GaAlSb2 (P-4m2), neutral point defect v_Sb (next to 4 Ga), relative to the pure elements, supercell of 48 atoms
functional: HSE06
remark: doubtful: it includes the strain energy of another functional's geometry
E_f: 3.52 eV

NbZn3 (P-6m2)
functional: r2SCAN+D3(BJ)-ATM+SOC
electronic DOS in a window of about ±0.4 eV centered on the Fermi energy: 0.545 states/eV per atom

Hf2GaAs3 (P-4m2)
functional: r2SCAN+SOC
electronic DOS in a window of about ±0.4 eV centered on the Fermi energy: 0.331 states/eV per atom

RhPt4Pd7 (P-3m1)
functional: optB88-vdW
electronic DOS in a window of about ±0.4 eV centered on the Fermi energy: 1.646 states/eV per atom

Bi2Sb4SeTe8 (Cm), 2D sheet, 1L
functional: HSE06+D3
mean NN distance: 2.968 angstrom
z_max − z_min of the atomic positions: 7.462 angstrom
lattice constant a: 4.255 angstrom
length of lattice vector b: 22.15 angstrom

WIr, film, in (110) orientation,, ~8 Å slab cut parallel to {100} of the cubic parent structure, with Co occupying the outermost Ir sites
functional: r2SCAN
electronic DOS in a window of about ±0.2 eV centered on the Fermi energy: 0.753 states/eV per atom
degree of spin polarisation around EF: -20.88 %
max. atomic spin moment ms: 1.762 Bohr magnetons

GeS2 (Fdd2), point defect Pt_Ge (site 2 of 2), substituted fraction x = 1/12
functional: PBEsol
energy of substitution: 2.14 eV

ScAgGa (P31m)
functional: HSE06
electronic DOS in a window of about ±0.4 eV centered on the Fermi energy: 0.323 states/eV per atom

ScIrGa2(110) slab (Cmcm), 7.7 Å thick film
functional: rMS-RPBEl
electronic DOS in a window of about ±0.2 eV centered on the Fermi energy: 0.596 states/eV per atom

Zr2Rh2In (P4/mbm), neutral Rh-on-In antisite, 30-atom cell
functional: PBEsol+DMFT
largest paramagnetic-state d-shell local moment at long times: 0.080 Bohr magnetons
highest instantaneous on-site magnetic moment of the d electrons: 1.240 Bohr magnetons

LaSn (P21/m)
functional: HSE06
theoretical band gap: 0.00 eV

ZrMo6P4 (P-6m2)
functional: PBEsol
D_calc: 8.204 g cm⁻³
mean NN distance: 2.480 angstrom
lattice constant a: 7.553 angstrom
c: 3.240 angstrom
average bond length from Mo to its 4 closest atoms: 2.456 angstrom

MgRhPdZn(110) slab (F-43m), 6.4 Å thick film
functional: vdW-DF-C09
remark: doubtful: it includes the strain energy of another functional's geometry
E_surf: 1.96 J m-2

Fe2CoPt2Ni (P4mm), (110) surface, 5.6 Å film
functional: PBEsol
WF: 5.09 eV

In3Al2P2As3 (Imm2)
functional: PBEsol
directional harmonic mean hole mass ⟨1/mh*⟩⁻¹: 0.141 mₑ
Voigt–Reuss–Hill shear modulus: 33.29 GPa
VRH Young's modulus: 85.62 GPa
νH: 0.286
hardness (Vickers, empirical estimate): 5.027 GPa

KOsOBr4, point defect Ba_K in a sheet, substituted fraction x = 1/4
functional: HSE06
max. atomic spin moment ms: 0.109 Bohr magnetons